Calculations on the (100) surface of monoclinic Ru2Ir3Co2 (C2/m, monoclinic) (4.3 Å thick) with PBEsol+DMFT yield a calculated VBM–CBM gap of 0.0 eV. With OFR2, we obtain for Bi substituting for Sb in Ca2Pd6Sb3 (P31m) (1 in 9) an energy of substitution of 0.8 eV.